DFT results

gaseous ReO3(OMe) (name: methoxotrioxorhenium) was studied in ωB97X-D3(BJ), where its minimum center–ligand bond length r(Re–O) equals 1.693 Å, its center-to-ligand d_max(Re–O) equals 1.846 Å, its minimum bond angle θ(O–Re–O) equals 108 deg and its largest O–Re–O bond angle equals 111 deg.